CH3C(CH2)N* + O* → CH3C(CH)N* + OH* on Mo(111) / rev-vdW-DF2 (remark: this method missed its lab check) / activation barrier from the separately adsorbed reactants: 0.87 eV
CH3CN* + O* → CH2CN* + OH* on Cu(111) / optB88-vdW//rev-vdW-DF2 (remark: the same calculation in rev-vdW-DF2 missed its lab check; a lower minimum lies just before the saddle) / activation barrier from the separately adsorbed reactants: 0.27 eV
the reaction TaNBr3* + H* → TaNBr2* + HBr* on N-terminated ε-TaN(10-11) / RPBE//rev-vdW-DF2 (remark: only an estimate, as no saddle converged) / activation barrier from the separately adsorbed reactants: 2.24 eV
reaction Ir(hfac)* + O* → Ir(CF3C(O)CC(CF3)O)* + OH* on Ir(111), hfac: hexafluoroacetylacetonate / RPBE//rev-vdW-DF2 (remark: the barrier may be too low, as DFT didn't follow the whole path) / activation barrier from the separately adsorbed reactants: 2.95 eV